compound, space group, system, functional, remark, mean outward shift of the defect site's first shell of neighbours [Å], largest shift of a host atom [Å]
InNaO₈W₂, P2, "neutral W vacancy (4-fold site), 24-atom cell", LDA, -, -0.215, 1.187
Al₂As₃In₂P, R3m, "neutral P vacancy, 32-atom cell", LDA, -, -0.131, 0.898
GaN₂Sc, Pmmn, "neutral N-on-Ga antisite, 32-atom cell", PBE, -, 0.046, 0.378
Ba₃Mn₂O₈, R3̄m, "neutral Ba vacancy (6-fold site), 26-atom cell", r2SCAN, -, 0.104, 0.153
Al₂Ga₃Sb₅, Cm, "neutral Sb vacancy (site 3 of 5), 30-atom cell", PBE, -, -0.133, 0.692
KBiS2, R-3m, "neutral Bi-on-S antisite, 28-atom cell", r2SCAN, -, 0.165, 0.315
Al₂GaO₆Sc, R3, "neutral O vacancy (site 2 of 2), 40-atom cell", r2SCAN, -, -0.044, 0.458
C₂Hf₃N₄Ti₃, Cm, "neutral C vacancy (next to 4 Hf and 2 Ti), 36-atom cell", r2SCAN, -, 0.093, 0.145
Bi₄Sb₂Te₉, -, "neutral Sb vacancy in a sheet, 30-atom cell", r2SCAN, "doubtful: the cell, or its vacuum, may be too small for this result", 0.261, 0.911
GeSiO4, C2221, "neutral Si vacancy, 24-atom cell", r2SCAN, -, -0.265, 0.605
Cu, -, "neutral vacancy, 27-atom cell", LDA, -, -0.026, 0.026
cubic perovskite BaO₃Zr, -, "neutral Zr vacancy, 35-atom cell", PBEsol, -, 0.120, 0.273
In2MoO6, P-31m, "neutral O vacancy, 27-atom cell", PBEsol, -, -0.254, 0.630
Sb₄Se₃Te₃, P1̄, "neutral Sb vacancy (next to 4 Se and 2 Te), 30-atom cell", PBE+D3(BJ), -, -0.005, 0.432
Be₄NiSi, F4̄3m, "neutral Be vacancy, 24-atom cell", PBEsol, -, -0.058, 0.071
As₄GaIn₃, P4̄3m, "neutral As vacancy, 32-atom cell", PBE, -, -0.169, 0.527